{"compound": "Hg2SnSe4", "space_group": "I-4, no. 82", "method": "r2SCAN+rVV10", "Hg root mean square displacement (1D RMSD) at 0 K [angstrom]": 0.046, "Sn root mean square displacement (1D RMSD) at 0 K [angstrom]": 0.040, "Se root mean square displacement (1D RMSD) at 0 K [angstrom]": 0.046}